DFT results

InCr3VTe8 (space group R3m) by PBEsol => average DOS within approximately ±0.4 eV of the Fermi level 0.373 states/eV per atom, spin polarization ratio near the Fermi energy 58.54 %, largest local spin magnetic moment μ_spin 2.922 μB
Cs2IBr3 (space group Cm) by PBEsol (remark: doubtful: the cell and its end members may not have kept one structure) => mixing energy relative to CsBr2 and CsI2 in the C2/m structure -29.69 meV/atom
CsPb2F5 (space group I4/mmm), neutral V(F) (2-fold site), simulation box of 32 atoms by r2SCAN+rVV10 (remark: doubtful: the result may have an error that comes from the set-up or the analysis) => largest local spin magnetic moment μ_spin 0.075 μB
MgAgBi (space group F-43m) by PET-OMat-S (machine-learned potential) => bulk modulus B_0 50 GPa
MnFe2Ni (space group P3m1), (11-20) slab, film thickness 6.1 Å by LDA => net magnetic moment μ 2.5 μB/atom
monoclinic As2Se3 (space group P2_1/c), Hg(As) (site 1 of 2), 1 in every 16 substituted by r2SCAN+D3(BJ) => a-axis lattice constant 4.325 Å, unit-cell parameter b 9.896 Å, unit cell dimension c 12.96 Å, avg. dopant–NN distance (3 neighbors) 2.592 Å, relative change in mean atomic volume 0.050 %
Co3Pt3Ni2 (space group Immm), (010) surface, 9.3 Å film by HSE06 => E_vac − E_F 4.7 eV
TaMoCo4Pt2 (space group Amm2), Ir(Co) (site 2 of 2), 1 in every 16 substituted by r2SCAN => average DOS within approximately ±0.4 eV of the Fermi level 0.550 states/eV per atom, spin polarization ratio near the Fermi energy 9.88 %, total magnetic moment per cell 15.15 μB, largest local spin magnetic moment μ_spin 1.410 μB
PdAl5 (space group I4/mcm), neutral Al vacancy (10-fold site), 48-atom cell, Al-rich by PBEsol => defect formation enthalpy ΔH_f 0.8 eV
HfZrBi (space group I4mm), neutral V(Zr), 27-site supercell, all Δμ = 0 relative to the elemental phases by PBEsol => defect formation enthalpy ΔH_f 2.0 eV
Cd2STe (space group R3m), (11-20) surface, 6.5 Å film by PBEsol => surface energy γ 0.3 J/m^2
CdCl2 (space group R-3m), sheet, layer count 3 by LDA => cleaving energy 0.2 J/m^2